Calculated properties

1. Sc-substituted C54-TiSi2(131) (one Ti site, 4.6 Å below the Si/Ti-terminated surface), shortest axis a, longest axis c: RPBE on rescaled rev-vdW-DF2 geometries (remark: the same calculation in rev-vdW-DF2 missed its lab check on pure metals) substitution energy E_sub (Sc on the Ti site, elemental solid reference states) 0.74 eV